Simulation summary

Task: estimate the optB86b-vdW result for a neutral C interstitial in TiC (space group R-3m) (under +3% of biaxial strain in the (111) plane, 32-atom cell).
Answer: electronic DOS in a window of about ±0.4 eV centered on the Fermi energy 0.200 states/eV per atom

Task: estimate the PBE result for Ta2W3Ge5Si5 (space group Cm).
Answer: electronic DOS in a window of about ±0.4 eV centered on the Fermi energy 0.244 states/eV per atom

Task: estimate the rev-vdW-DF2 result for a neutral S vacancy (site 2 of 2) in Pt2S2SeTe (space group P3m1) (24-atom cell).
Answer: electronic DOS in a window of about ±0.4 eV centered on the Fermi energy 0.318 states/eV per atom

Task: estimate the r2SCAN result for substitutional tin on the titanium site (Sn(Ti)) (site 2 of 2) in HfTi₃N₂ (space group Amm2) (x_Sn = 16.7%).
Answer: electronic DOS in a window of about ±0.4 eV centered on the Fermi energy 0.492 states/eV per atom

Q: What does optB86b-vdW give for substitutional iridium on the platinum site (Ir(Pt)) in PtCu₃ (space group Pm3̄m) (sublattice concentration 1/8)?
A: The electronic DOS in a window of about ±0.4 eV centered on the Fermi energy is 0.479 states/eV per atom.

Q: What does PBEsol give for a neutral W vacancy (next to 4 C and 2 N) in CrW3C2N2 (space group Fmm2) (under -2.4% of biaxial strain in the (001) plane (on the ordered crystal's own axes), 24-atom cell)?
A: The electronic DOS in a window of about ±0.4 eV centered on the Fermi energy is 0.323 states/eV per atom, the spin polarisation of the electronic states near the Fermi level is -0.58 %, the total spin moment per cell is 0.960 μB and the largest single-site spin moment (m_max) is 0.666 μB.

Q: What does r2SCAN+rVV10 give for a neutral tantalum-site vacancy (V(Ta)) in TaNbSSe₃ (space group P3m1) (24-atom supercell)?
A: The electronic DOS in a window of about ±0.4 eV centered on the Fermi energy is 0.549 states/eV per atom.

Q: What does revPBE give for hexagonal close-packed Al?
A: The electronic DOS in a window of about ±0.4 eV centered on the Fermi energy is 0.418 states/eV per atom.